First-principles data

[hybrid DFT (HSE06)] hexagonal La2O3 (space group P-3m1, No. 164), Hf_La-O_i complex, charge +2, spin 1/2, about C1 symmetry, nucleus: La with 7 O at 2.32 to 2.73 Å, 2.65 Å from the atom with the most spin: N↑ − N↓ in the atom's Voronoi cell = 0.009 electrons, s-projected spin magnetization within the atom's PAW sphere = 0.001 electrons, Np↑ − Np↓ in the atom's PAW sphere = 0.007 electrons, d-projected spin magnetization within the atom's PAW sphere = -0.001 electrons, f-electron spin density integrated over the atomic PAW sphere = 0.002 electrons
[DD-PBE0 on HSE06 geometries] alpha-quartz SiO2 (space group P3221, No. 154), C_O-Li_i complex, charge 0, spin 1/2, about C1 symmetry, nucleus: Si with 3 O at 1.60 to 1.66 Å and 1 C at 1.86 Å, part of the defect, 1.86 Å from the atom with the most spin: N↑ − N↓ in the atom's Voronoi cell = 0.013 electrons
[PBEsol on HSE06 geometries] Hf1 O2 (space group Pca21, No. 29), N_O-N_O complex, charge +3, spin 1/2, on the O site with 3 Hf at a mean 2.10 Å and the O site with 4 Hf at a mean 2.18 Å, about C1 symmetry, nucleus: Hf with 6 O at 1.96 to 2.35 Å and 2 N at 2.21 to 2.70 Å, 2.7 Å from the atom with the most spin (remark: the electron may be partly the host's own): N↑ − N↓ in the atom's Voronoi cell = 0.034 electrons
[PBEsol on HSE06 geometries] HfZrO4 (space group Pc), Y on Hf's site next to interstitial H, polar orthorhombic phase, Hf and Zr in alternate (001) planes, charge -1, spin 1/2, about C1 symmetry, nucleus: Hf with 7 O at 2.06 to 2.20 Å, 3.38 Å from the atom with the most spin (remark: this charge is never the stable one): N↑ − N↓ in the atom's Voronoi cell = 0.050 electrons
[DD-PBE0 on HSE06 geometries] 4H-SiC (space group P63mc), Cl on C's site next to vanadium (V, which isn't a vacancy) on Si's site, 4H polytype, charge -1, spin 3/2, on the hexagonal site of C and the hexagonal site of Si, about Cs symmetry, nucleus: Cl with 2 Si at 2.19 to 2.20 Å and 1 V at 2.34 Å, part of the defect, 2.34 Å from the atom with the most spin: N↑ − N↓ in the atom's Voronoi cell = 0.102 electrons
[hybrid DFT (HSE06)] diamond cubic Si, Au_Si-Mn_i complex, charge +1, spin 3/2, about C3v symmetry, nucleus: Si with 4 Si at 2.35 to 2.42 Å and 1 Mn at 2.77 Å, 2.77 Å from the atom with the most spin, mean of 3 alike (remark: may be spin-contaminated; sensitive to the k-mesh): N↑ − N↓ in the atom's Voronoi cell = 0.024 electrons, s-projected spin magnetization within the atom's PAW sphere = 0.002 electrons, Np↑ − Np↓ in the atom's PAW sphere = 0.007 electrons, d-projected spin magnetization within the atom's PAW sphere = 0.001 electrons
[DD-PBE0 on HSE06 geometries] zinc-blende GaP (space group F-43m), Zn on Ga's site next to Zn on Ga's site, charge -1, spin 1/2, about C2v symmetry, nucleus: Ga with 4 P at 2.36 to 2.38 Å, 5.91 Å from the atom with the most spin, mean of 2 alike (remark: probably depends on the cell's size): N↑ − N↓ in the atom's Voronoi cell = 0.009 electrons
[r²SCAN on HSE06 geometries] diamond-cubic Ge (space group Fd-3m, No. 227), Cu_Ge defect, at the measured lattice, charge -1, spin 1, about C3v symmetry, nucleus: Ge with 4 Ge at 2.45 to 2.46 Å, 3.96 Å from the atom with the most spin, mean of 6 alike (remark: the ground state is unsure; probably depends on the cell's size; sensitive to the k-mesh): N↑ − N↓ in the atom's Voronoi cell = 0.040 electrons
[r²SCAN on HSE06 geometries] wurtzite AlN (space group P63mc, No. 186), Mg_Al-Si_Al complex, charge +1, spin 1/2, about C1 symmetry, nucleus: Si with 4 N at 1.74 to 1.79 Å, part of the defect, 3.78 Å from the atom with the most spin: N↑ − N↓ in the atom's Voronoi cell = 0.000 electrons
[DD-PBE0 on HSE06 geometries] hexagonal GaN, Mn_Ga-Si_Ga complex, charge +1, spin 2, about Cs symmetry, nucleus: Ga with 4 N at 1.94 to 1.95 Å, 3.2 Å from the atom with the most spin, mean of 2 alike: N↑ − N↓ in the atom's Voronoi cell = 0.011 electrons
[PBEsol on HSE06 geometries] monoclinic ZrO2, F_O-F_O complex, charge +1, spin 1/2, on the O site with 3 Zr at a mean 2.09 Å and the O site with 3 Zr at a mean 2.09 Å, about C1 symmetry, nucleus: Zr with 5 O at 2.11 to 2.20 Å and 2 F at 2.21 Å, with the most spin: N↑ − N↓ in the atom's Voronoi cell = 0.313 electrons
[r²SCAN on HSE06 geometries] sapphire (Al2O3), C_Al-La_Al complex, charge +2, spin 1/2, about C1 symmetry, nucleus: C with 3 O at 1.28 to 1.30 Å, part of the defect, 2.64 Å from the atom with the most spin: N↑ − N↓ in the atom's Voronoi cell = -0.001 electrons